Calculated properties

Formula	Space group	Case	Method	Remark	Result
rutile GeO2 (P42/mnm) doped with Sb on 2.08% of the Ge sites (7.5×10²⁰ cm⁻³)	-	periodic array of neutral dopants, at the undoped r2SCAN lattice, site symmetry mmm	DFT (r2SCAN)	not checked against measurements	average Sb nearest-neighbor distance 1.960 angstrom; minimum nearest-neighbor bond length d_min of Sb 1.959 angstrom; longest bond distance from Sb to its first coordination shell 1.961 angstrom; Sb off-centering distance 0.00 angstrom; avg. NN bond length of the replaced host atom (undoped) 1.888 angstrom
monoclinic hafnium dioxide	-	calcium–vacancy defect pair (Ca_Hf–V_O), charge +1, spin 1/2, on the O site with 3 Hf at a mean 2.08 Å, about C1 symmetry, nucleus: O with 2 Hf at 1.98 to 2.06 Å and 1 Ca at 2.25 Å, 2.81 Å from the atom with the most spin	hybrid DFT (HSE06)	this charge is never the stable one	¹⁷O principal hyperfine coupling constant (smallest in magnitude) -0.03 MHz; intermediate-magnitude principal value of the ¹⁷O hyperfine tensor -0.31 MHz; largest-magnitude principal value of the ¹⁷O hyperfine tensor -18.3 MHz; core contribution to the ¹⁷O Fermi contact term 4.93 MHz
rutile stannic oxide	-	cobalt substitutional on tin, charge -1, spin 2, about D2h symmetry, nucleus: O with 2 Sn at 2.03 to 2.04 Å and 1 Co at 2.04 Å, 2.04 Å from the atom with the most spin, mean of 4 alike	r2SCAN on HSE06 geometries	in a test radical the isotropic part was over 25% off the all-electron value	¹⁷O A_iso -17.2 MHz; ¹⁷O anisotropic HFCC A_aniso (A∥ = A_iso + 2A_aniso) -2.89 MHz
near-interface V_Si for HfO2/SiO2 on Si0.5Ge0.5(001) with the in-plane lattice constant of Si	-	7.4 Å deep in Si0.5Ge0.5, measured from interface 1 (upper (001) face of Si0.5Ge0.5 against SiO2), 4 Si neighbours	hybrid DFT (HSE06)	one site in one model; the defect moves or rebonds away from this site; its rebonding leaves an atom further out short of a bond; not converged with the cell's size; this method missed its lab check	ε(+1/-2) − E_VBM, Si0.5Ge0.5 0.19 eV; trap level (+1/-2) below EC of Si0.5Ge0.5 0.54 eV; +1/-2 CTL referenced to the VBM of amorphous SiO2 4.71 eV; thermodynamic transition level (+1/-2), energy below the conduction band minimum of amorphous SiO2 2.77 eV; +1/-2 CTL referenced to the VBM of amorphous HfO2 3.92 eV; thermodynamic transition level (+1/-2), energy below the conduction band minimum of amorphous HfO2 1.63 eV
AlN(10-10) with a single F on each outermost Al and a single H on each outermost N	-	recoil ejection of Al from the surface, Al sitting 2.45 Å below the top atom, 4-fold coordinated to substrate N, one run after a 23.61 eV kick straight out along the normal, lateral cell area 0.93 nm², 0 K	r2SCAN molecular dynamics	-	ΔPE at 35.61 fs 12.33 eV; ΔPE at 43.07 fs 13.45 eV; ΔPE at 50.5 fs 13.87 eV; ΔPE at 59.88 fs 14.70 eV; ΔPE at 68.67 fs 14.84 eV; ΔPE at 79.17 fs 15.09 eV
5-atom Nb cluster on β-Si3N4(10-10) with 4.5 NH2 and 4.5 NH per nm²	-	lowest-energy structure found, unreacted with the surface	r2SCAN+rVV10	this method missed its lab check; rests on an intact structure that is metastable against reacting with the surface	cluster binding energy per atom vs. separated adatoms on the surface (positive = bound) 2.41 eV; excess energy per atom relative to the bulk metal 2.61 eV; per-atom atomisation energy of the adsorbed cluster into gas-phase atoms, leaving the clean slab 4.15 eV; ΔE of fission into supported clusters of size 3 and 2 4.06 eV
NH2/H-terminated Si(100)-(2×1) (one of each per dimer, all NH2 on the same side of the dimer row)	-	band of the Si-N stretch of NH bonded to Hf and Si (one mode per cell) at the reacting site after the step N-H* + Hf(NEtMe)4 → N-Hf(NEtMe)3* + HNEtMe, 1.2 nm² supercell	r2SCAN+rVV10	the product may have lower forms	avg. bond length (stretching bonds) 1.721 angstrom; interatomic force constant along the bond axis, from the Cartesian Hessian 20.3 eV/Å²; weight of the assigned motion in the band 72 %
InGaZnO4	P2/m	Al on Zn's site next to a vacancy of In, with its cations ordered, on the In site with 6 O neighbours at a mean 2.19 Å, net spin 1 μB at charge +1 and 2 μB at charge 0, in a metastable form at charge +1	DD-r2SCAN	the same atoms are lower as another defect; may be a broken-symmetry spin state; one charge is never the lowest (negative U); the spin is unsure; such values missed their lab check	relaxation energy in charge state +1, from the equilibrium geometry of charge state 0 1.33 eV; Huang–Rhys factor for lattice relaxation after the charge-state change 0 → +1, evaluated in charge state +1 43; ħω_eff, charge state q = +1, along the +1/0 configuration coordinate 27 meV; relaxation energy in charge state 0, from the equilibrium geometry of charge state +1 1.44 eV; Huang–Rhys factor for lattice relaxation after the charge-state change +1 → 0, evaluated in charge state 0 42; ħω_eff, charge state q = 0, along the +1/0 configuration coordinate 31 meV
the product complex of the gas-phase ligand exchange Ni(tmeda)Cl2 + SiH2I2 → Ni(tmeda)ClI + SiH2ClI	-	triplet; tmeda: tetramethylethylenediamine	ωB97X-D3(BJ)	-	ΔS(298 K, 1 bar) relative to separated reactants -171.8 J/(mol K); sum of Hirshfeld atomic charges Σq over the fragment from reactant 1 0.24 e; summed atomic spin populations Σρ_spin of the reactant 1 fragment 1.93
amorphous In-Ga oxide (In:Ga = 2:1)	-	O atom (bonded to 2 In and 1 Ga; 2.84 Å from the defect) at an O vacancy holding one H (charge +1; as H on metal; the missing O was bonded to 2 In and 2 Ga; nearest metals Ga at 1.8 Å, Ga at 2.6 Å, In at 2.7 Å, Ga at 3.5 Å and Ga at 3.5 Å)	HSE06 on r2SCAN geometries	such values missed their lab check; a learned potential made the glass; includes a lasting rearrangement of the glass	¹⁷O quadrupolar coupling constant C_Q 6.10 MHz
metathesis reaction Ti(C2H5)Cl3 + Zn(C2H5)2 → Ti(C2H5)2Cl2 + Zn(C2H5)Cl in the gas phase	-	-	r2SCAN-D4//ωB97X-D3(BJ)	not checked against measurements; the saddle lies below the separated products; a lower saddle may exist	298 K activation enthalpy for the singlet channel measured from the separated-reactant asymptote -2.7 kJ/mol
aqueous conversion of [Ce(CO3)(H2O)7]⁺ (capped square antiprismatic, doublet, ligand bound by 2 O) to [Ce(CO3)(H2O)6]⁺ (dodecahedral, doublet, ligand bound by 2 O)	-	balanced by liquid water; ligand, in any protonation state: carbonate	r2SCAN-D4/SMD//B3LYP-D4 with no outer waters	not checked against measurements; Ce's f orbital was held fixed, which can move it by several kJ/mol	standard free energy change ΔG° at 25 °C 1.9 kJ/mol
hexagonal 2H-WS2 (P63/mmc) with W sites 3.12% occupied by V (5.7×10²⁰ dopants/cm³)	-	bulk layered compound, periodic impurities in the neutral charge state, lattice vectors from r2SCAN+rVV10 before doping, SOC off	LAK on r2SCAN+rVV10 geometries	not checked against measurements	Fermi level depth below the valence band maximum (undoped host, rigid-band approximation, same hole concentration) 0.368 eV; DOS(EF) of the pristine host under equivalent rigid-band hole doping 2.6e+21 per eV per cm³
formation of IrH(CO)2 and GeH3OC(CH3)(CHC(CH3)(O)) from Ir(acac)(CO)2 and GeH4 via gas-phase ligand exchange	-	acac: acetylacetonate	PW6B95-D3(BJ)//ωB97X-D3(BJ)	not checked against measurements	molar reaction enthalpy ΔrH at T = 298 K 199.8 kJ/mol
surface reaction SiH3Cl* → SiH2Cl* + H* over CoSi(100) (Co/Si termination) at a Me-amd coverage of 3.2 per nm²	-	1.56 nm² cell, Me-amd: N,N'-dimethylacetamidinate	RPBE//rev-vdW-DF2	the layer rearranges into a lower form than its reference; the layer has a lower arrangement that the search missed; the surface itself rearranges; the layer rearranges into a higher form than its reference, and a lower one may exist	Ea,rev (from separately adsorbed products) 0.70 eV
reactant complex of the gas-phase protolysis Sc(Me-amd)3 + H2O2 → Sc(Me-amd)2(OOH) + HMe-amd	-	singlet; HMe-amd: N,N'-dimethylacetamidine, Me-amd: N,N'-dimethylacetamidinate	r2SCAN-D4//ωB97X-D3(BJ)	not checked against measurements	relative enthalpy at 298 K (vs. separated reactants) -65.1 kJ/mol
gallium(III) nitride	-	iron–hydrogen defect pair (Fe_Ga–H_i), total magnetic moment 5 μB for q = +1 and 4 μB for q = 0, metastable configuration at q = 0	hybrid DFT (HSE06)	a lower electronic state was found; such values missed their lab check	relaxation energy in charge state +1, from the equilibrium geometry of charge state 0 0.72 eV; Huang–Rhys factor for lattice relaxation after the charge-state change 0 → +1, evaluated in charge state +1 23; ħω_eff, charge state q = +1, along the +1/0 configuration coordinate 27 meV; relaxation energy in charge state 0, from the equilibrium geometry of charge state +1 0.95 eV; Huang–Rhys factor for lattice relaxation after the charge-state change +1 → 0, evaluated in charge state 0 29; ħω_eff, charge state q = 0, along the +1/0 configuration coordinate 29 meV
the gas-phase ion-pair formation e⁻ + MoCp(OH)2 → MoCp(OH)⁺ + OH⁻ + e⁻	-	-	CCSD(T)//ωB97X-D3(BJ)	not checked against measurements; a ground state's spin is unsure	reaction threshold energy from thermochemistry at 0 K 8.14 eV
bare TiN(100)	-	C atom (in CH3; bonded to 3 H, and to Ti of the surface; one of 2 alike) of the adsorbed product of the step AlMe2* → AlMe* + Me* (earlier: AlMe3 monomer dissociates at its bond to Me), coverage 0.86 per nm²	PBEsol ΔSCF on r2SCAN+rVV10 geometries	its lab check passed, but had no case like this; the program warned about the relaxation's electronic state; the product may have lower forms	C 1s core-level binding energy relative to EF (calibrated against one experimental peak) 282.87 eV
interstitial nitrogen in the Σ5 (210)[001] symmetrical tilt grain boundary of face-centred cubic Cu	-	one N per 0.14 nm² of grain boundary, 0 K tensile test along the boundary normal without Poisson contraction, 30-site bicrystal, smallest width 3.6 Å, boundary separation 12 Å, strain referenced to the pristine bicrystal length, tensile positive	RPBE	not fully relaxed; a rearranged structure's, as it has already given way in part	stress along the loading direction at 31.5% strain 8.1 GPa; stress along the loading direction at 33% strain 8.4 GPa; stress along the loading direction at 45% strain 7.2 GPa
tetragonal (P42/nmc) HfO2 with Sr on 3.12% of the cation sites and Mo on 3.12% of the cation sites	-	stress-free, one quasi-random Hf30SrMoO64 cell	r2SCAN+rVV10	not checked against measurements; the tetragonal cell is distorted, and is tetragonal only on average; the cell is held, and may deform if free	mean high-frequency relative permittivity 4.78
solid MgCl2	R-3m	etch reaction MgCl2(s) + 2 PF3(g) → MgCl2(PF3)2(g)	RPBE//r2SCAN+rVV10	only r2SCAN+rVV10 has a lab check's verdict	net reaction energy per atom removed 1.40 eV
reaction Ir(MeCp)(cod)* → Ir(cyclo[C(CH2)CHCHCHCH])(cod)* + H* on Ir(211) precovered with 5.5 H per nm²	-	1.82 nm² cell, cod: 1,5-cyclooctadiene	rev-vdW-DF2	this method missed its lab check on clean surfaces' barriers; the barrier may be far too high, as the path may not begin at the reactant's lowest pose; it binds differently on the clean surface	coverage-induced shift of the transition-state energy from its clean-surface value, both relative to the gas phase 1.56 eV
corundum (aluminium oxide)	-	interstitial silver, total magnetic moment 1 μB for q = 0 and 0 μB for q = -1, metastable configuration at q = 0	HISS + one-dimensional multiphonon theory with HSE06 coupling	one charge is never the lowest (negative U); near or past the s-wave limit, so it only shows fast capture; such values missed their lab check badly, and real capture can be far faster	electron capture cross section by direct multiphonon emission at 300 K for the defect in charge state 0 9.1e-14 cm²
SiO2 glass with six Si atoms per OH group (represented by Si36O75H6)	-	reaction Si-OH + HBr → Si-Br + H2O of one molecule with one Si-OH bond, at one 1.61 Å bond in a linkage with Si–O–H angle 125°, chosen for a low saddle-point energy, nearest neighbours 4 O for the attacked Si and 1 H plus 1 Si for the leaving O	r2SCAN+rVV10	not checked against measurements; the glass is a bond-switching model	pre-reaction complex (PRC) formation energy from the free gas molecule and the empty glass host -0.19 eV
HfSiO4	I41/amd	P on Si's site next to Ti on Hf's site, charge 0, C2v symmetry, local vibrational mode: the highest of 2	RPBE at r2SCAN's lattice	its lab check passed, but had no case like this; may lie within the host's longitudinal optical band	harmonic frequency ω 1126 cm^-1
ditantalum carbide	P-3m1	Li in solid solution, element-rich limits at μi = μi(pure element) or where a vacancy formation energy reaches zero, other compounds neglected	RPBE on r2SCAN geometries	the same calculation in r2SCAN missed its lab check	Ta-rich equilibrium activation enthalpy of diffusion via V_Ta, with its most stable site as the zero of energy 7.68 eV; equilibrium activation energy Q for diffusion via Ta vacancies in the C-rich limit, measured from its lowest-energy site 6.69 eV
4H-carborundum	-	defect pair of a phosphorus substitutional on silicon and a vanadium substitutional on silicon, 4H polytype, charge 0, spin 1, on the quasi-cubic site of Si and the quasi-cubic site of Si, about C1 symmetry, nucleus: Si with 4 C at 1.85 to 1.90 Å, 3.09 Å from the atom with the most spin	hybrid DFT (HSE06)	the isotropic part lacks core polarization	²⁹Si a_iso -15.2 MHz; ²⁹Si anisotropic hyperfine parameter b (with A∥ = a + 2b) -1.08 MHz
NH2 adsorbed on Ru/Si-terminated CsCl-type RuSi(110) precovered with 6.2 N per nm²	-	0.97 nm² surface supercell	optB88-vdW//rev-vdW-DF2	the same calculation in rev-vdW-DF2 missed its lab check on clean surfaces; the surface itself rearranges; an adsorbed state may be short-lived	formation energy relative to NH3(g) and H2(g) -0.73 eV; shift in adsorption energy vs. the clean surface (positive if weaker) -0.37 eV
a free-standing (111) film of 3 cation layers cut from polar orthorhombic (Pca21) Hf0.5Zr0.5O2	-	polar axis c, Hf and Zr in alternate planes, with 4 × (O replaced by 2 F) on each face per 45 Å² cell	PBEsol on r2SCAN+rVV10 geometries	not checked against measurements; it may have no barrier to the lower form; only metastable	vacuum level offset ΔE_vac (positive polar face minus negative polar face) -0.62 eV
hydroxylated (001) surface of anatase TiO2 with 4.7 terminal OH groups per nm²	-	Ti atom (bonded to 4 Cl, and to O of the surface) of intact adsorbed TiCl4, surface coverage 0.78 nm⁻²	r2SCAN ΔSCF on r2SCAN+rVV10 geometries	not checked against measurements; the real surface's full reconstruction is left out; a bond of the surface opens; less sure, as electrons probably drifted into a level that the hole pulls down; less sure for a transition metal in a compound	XPS chemical shift of Ti 2p3/2 vs. Ti bonded to 4 Cl in TiCl4(g) -1.34 eV; final-state contribution to the Ti 2p3/2 core-level shift relative to Ti bonded to 4 Cl in gas-phase TiCl4 -1.30 eV
c-indium sesquioxide	-	zinc substitutional on indium, indium site with C2 site symmetry, charge +3, 2 unpaired electrons, no scattering by free carriers	r2SCAN + T-matrix and Boltzmann transport	this method missed its lab check on dopants that give free carriers; the defect's scattering is probably a little low; leaves out scattering by the defect's spin or reorientation; rough, as it's largely extrapolated to long waves; rough, as an atom is too loosely held to be harmonic; sensitive to a small gap between the defect's levels	lattice thermal conductivity at 300 K for a defect concentration of 1 × 10²¹ cm⁻³ 3.45 W m⁻¹ K⁻¹